Calculated properties

1. La2Pd2In (space group P4/mbm), neutral La-on-Pd antisite, 30-atom cell: HISS density of states within about 0.4 eV of the Fermi energy 0.542 states/eV per atom
2. scandium dioxide (space group C2/m), (010) face, 8.4 Å film: HSE06 hybrid DFT theoretical E_g^dir 4.163 eV
3. titanium monoboride (space group Pnma): r2SCAN meta-GGA formation enthalpy -0.89 eV/atom; vs experiment: formation enthalpy = -160 kJ/mol (298 K)
4. cobalt distannide, (100)-oriented slab, about 13 Å thick: HSE06 hybrid DFT workfunction 4.35 eV
5. KTlHgSnTe4 (space group I222): GGA-PBEsol longitudinal wave speed c_L in a polycrystal 2.389 km s⁻¹, shear sound speed (polycrystalline) 1.355 km s⁻¹, Θ_D (elastic) 141.4 K
6. Pb8Se3S3Te2 (space group F222): HSE06 hybrid DFT volume per atom 29.7 Å³ per atom
7. Sc2Rh4Pt2B (space group I4/mmm), Al substituting for B, 1 in 4: PET-OMat-S (machine-learned potential) substitutional energy 2.08 eV
8. zinc-blende aluminum arsenide: r2SCAN meta-GGA formation enthalpy -0.63 eV/atom; vs experiment: formation enthalpy = -120 kJ/mol